Calculated properties

| crystal | case | functional | remark | result |
|---|---|---|---|---|
| Ir(111) with adsorbed CH2C | - | optB88-vdW//rev-vdW-DF2 | the same calculation in rev-vdW-DF2 missed its lab check | formation energy relative to CH4(g) and H2(g) 1.43 eV |
| Mo(110) with adsorbed CH3C(O)CHCHCHCHCH | - | r²SCAN+rVV10//rev-vdW-DF2 | the same calculation in rev-vdW-DF2 missed its lab check | formation energy E_f with respect to gaseous CH4, H2O and H2 4.38 eV |
| Ru(0001) with adsorbed CF3 | - | rev-vdW-DF2 | this method missed its lab check | formation energy E_f with respect to gaseous HF, CH4 and H2 2.12 eV |
| F_O in amorphous In-Ga-Zn-O (In:Ga:Zn = 5:1:3) | at an O site originally bonded to Ga at 1.85 Å, Zn at 1.94 Å, Zn at 1.95 Å, Fermi level at the conduction band minimum, against ½F2 and ½O2 | r²SCAN | a learned potential made the glass; not checked against measurements; one site in one model | energy required to form the defect in charge state +1 -0.71 eV |